Computed values

Task: estimate the r2SCAN+U result for Sr2Mo2O5N in Pmmm.
Answer: states at the Fermi level per eV per atom of its element (Sr 4d) 0.037, states at the Fermi level per eV per atom of its element (Mo 4d) 0.57, states at the Fermi level per eV per atom of its element (O 2p) 0.12 and states at the Fermi level per eV per atom of its element (N 2p) 0.11

Q: What does hybrid DFT (HSE06) give for ZrI2Br in Cmcm?
A: The sizes of the largest moments within atomic spheres (Zr) is 0.24 μB.

Q: What does DFT (r2SCAN) give for Y5GeAs4 in I4/m?
A: The field gradient Vzz (Ge) is 1.79 ×10²¹ V/m², the field gradient's asymmetry (Ge) is 0.00, the quadrupole coupling size (Ge) is 8.47 MHz, the highest NQR line (Ge) is 1.41 MHz, the field gradient Vzz (As) is -0.56 ×10²¹ V/m² and the field gradient's asymmetry (As) is 0.88.

Q: What does DFT (r2SCAN) give for MgHfPt in Pnma?
A: The states at the Fermi level per eV per atom of its element (Hf 5d) is 0.72 and the states at the Fermi level per eV per atom of its element (Pt 5d) is 0.14.